[r2SCAN+rVV10] Ba3SiI2 (Fddd): electrons per atom (filled shells, Ba 5p) = 6.0, band centre from the valence band top (filled shells, Ba 5p) = -14.00 eV, electrons per atom (filled shells, Si 3p) = 4.5, band centre from the valence band top (filled shells, Si 3p) = -0.44 eV, electrons per atom (filled shells, I 5p) = 5.7, band centre from the valence band top (filled shells, I 5p) = -4.64 eV